{"compound": "first-order saddle point on the gas-phase protolysis pathway from SiH(CH3)2(OCH3) + CH3OH to SiH(CH3)(OCH3)2 + CH4", "system": "reaction path with spin multiplicity 1", "method": "ωB97X-D3(BJ)", "breaking Si–C bond length [Å]": 2.20, "MBO(Si–C) for the breaking bond": 0.70, "breaking H–O bond length [Å]": 1.09, "MBO(H–O) for the breaking bond": 0.59, "distance between the Si and O atoms of the bond being made [Å]": 1.85, "Si–O Mayer bond order (forming bond)": 0.63}